Computed values

Calculations on BeCd2Se3 in Cc with DFT (r2SCAN) (remark: without LO-TO splitting) yield a highest-frequency Γ mode without LO–TO splitting of 464 cm^-1.
Calculations on CuGeSb in P213, No. 198 with hybrid DFT (HSE06) yield an atomic volume of 19.7 Å³ per atom.
Calculations on Lu2Ti2O7 in C2/m (-1.5% uniaxial strain along [001]) with DFT (r2SCAN) yield an elastic strain energy of 1.267 meV atom⁻¹ and a longitudinal stress in uniaxial tension (+) or compression (−) of -1.890 GPa.
Calculations on MgRh2NiC in P4/mmm, No. 123 (-2.4% (110) biaxial strain, out-of-plane dimension fixed) with MACE-MPA-0 (machine-learned potential) (remark: without LO-TO splitting) yield a highest-frequency Γ mode without LO–TO splitting of 514 cm^-1.
Calculations on NaLiTa2S4 in P-3m1, No. 164 (under biaxial strain of -1% in the (0001) plane) with hybrid DFT (HSE06) yield a (0001) out-of-plane strain of 0.540 %.
With LAK, we obtain for rhombohedral potassium niobate (+2% (0001) biaxial strain, out-of-plane dimension fixed) an elastic strain energy of 8.662 meV atom⁻¹ and an average in-plane stress (σxx + σyy)/2 (tensile > 0) of 5.323 GPa.
Calculations on BaAl2O4 in Ama2 (-1% biaxial strain in the (001) plane) with AM05 yield an elastic strain energy of 1.638 meV atom⁻¹ and an average in-plane stress (σxx + σyy)/2 (tensile > 0) of -1.867 GPa.
With rVV10, we obtain for SiGeCl4 in Pmn21, No. 31 a largest normal-mode wavenumber at the simulation cell's Brillouin-zone center of 572.5 cm^-1 and a ΔH_mix relative to SiCl2 (Pnma) and GeCl2 (Pnma) of 4.620 meV atom⁻¹.
With DFT (PBEsol), we obtain for HgMgSe2 in Pmc21, No. 26 a calculated minimum direct energy gap of 0.676 eV.
Calculations on RbKZn2P2 in P-3m1, No. 164 with vdW-DF3-opt2 yield an atomic volume of 24.7 Å³ per atom.
With DFT (r2SCAN), we obtain for YCuMnGe2 in I-4m2, No. 119 (+0.75% [110] uniaxial strain) a magnetic moment per atom of 0.74 μB per atom.
With optB88-vdW, we obtain for Li2AlGaI8 in C2, No. 5 (+1.5% [001] uniaxial strain) a calculated band gap of 2.68 eV.
Calculations on HZO in P-421m, No. 113 with DFT (PBEsol) yield an E_form of -3.48 eV atom⁻¹.
Calculations on WC-type ZrSe with hybrid DFT (HSE06) yield a largest normal-mode wavenumber at the simulation cell's Brillouin-zone center of 256.8 cm^-1.
Calculations on NbCo2Cu in Fm-3m, No. 225 (under biaxial strain of +1.5% in the (001) plane) with DFT (r2SCAN) yield a calculated band gap of 0.00 eV.
Calculations on Cu2ZnSnS2Te2 in Fmm2, No. 42 with hybrid DFT (HSE06) yield a calculated band gap of 0.53 eV.